Calculated properties

| Formula | Functional | Remark | Defect formation energy at the boundary minus that of the same defect in bulk NiSi [eV] |
|---|---|---|---|
| diffusion of the pair of substitutional S and a vacancy on Si sites along the (110) twin boundary in MnP-type NiSi | PBEsol | not checked against measurements | -0.92 |